Calculated properties

1. alpha-quartz SiO2, Al–C complex (AlSi–CSi), charge -1: DFT (r2SCAN) Bader charge on a single O atom at 2.8 Å from the defect centre -1.61 e, Bader charge on a single Si atom at 3.2 Å from the defect centre 3.23 e, Bader charge on a single O atom at 3.3 Å from the defect centre -1.62 e, q_Bader(Si) averaged over 2 atoms 3.5 Å from the defect center 3.23 e, q_Bader(Si) averaged over 2 atoms 3.8 Å from the defect center 3.23 e, Bader charge on a single O atom at 4.3 Å from the defect centre -1.62 e